First-principles data

- W2B3 in Imm2, #44, -0.5% equibiaxial strain in (100): SevenNet-0 (machine-learned potential) energy difference ΔE with respect to the unstrained lattice 0.491 meV atom⁻¹, ⟨σ_∥⟩ (tension positive) -1.598 GPa
- Zn2Hg2SSe3 in P3m1, #156: GGA-PBEsol formation energy from the elements -0.41 eV atom⁻¹
- CO2 (carbon dioxide) in P4_2/mnm, #136, at 4 GPa: LDA wavenumber of the lowest-lying optical phonon at the Brillouin zone centre (negative if imaginary) 153.9 1/cm
- AlN in F-43m: G0W0+BSE refractive index at 589 nm including excitonic effects 2.189; vs measured: AlN (P63mc): refractive index 2.15 (at 413.3 nm)
- Mg2Pt2ZnIn in P-4m2: GGA-PBEsol bulk elastic modulus 91 GPa
- In2GaN3 in P-4m2, #115: vdW-DF3-opt2 average volume per atom 14.2 A^3/atom
- TiNb2Mo4 in R3m: PET-OMAD-S (machine-learned potential) elastic tensor component C11 252.2 GPa, elastic tensor component C12 141.4 GPa, elastic tensor component C13 141.7 GPa, elastic tensor component C33 281.1 GPa, elastic tensor component C44 -12.62 GPa
- Mg4LaAl3 in P4/mmm: GGA-PBEsol average DOS within approximately ±0.2 eV of the Fermi level 0.390 states/eV per atom
- Mg6TiO8 in Fm-3m, #225: HSE06+BSE lowest direct exciton binding energy 1.858 eV, lowest bright exciton energy 3.874 eV, refractive index at 589 nm including excitonic effects 1.900
- RbKAuBr4 in Pmmm, #47: GGA-PBEsol theoretical VBM–CBM gap 0.00 eV
- NiCu4 in P4_2/m, #84: SCAN average DOS within approximately ±0.4 eV of the Fermi level 0.480 states/eV per atom
- Cd2Si2PAs3 in Cm, #8, P1-ordered, unlike-pair fraction 50%: PET-OMat-S (machine-learned potential) G_H 25.99 GPa, Young's modulus (Voigt–Reuss–Hill average) 67.46 GPa, largest normal-mode wavenumber at the simulation cell's Brillouin-zone center 476.7 1/cm, energy per atom referenced to the C2 atomic arrangement 81.13 meV atom⁻¹, isotropic Poisson ratio (VRH) 0.298, longitudinal wave speed c_L in a polycrystal 4.447 km s⁻¹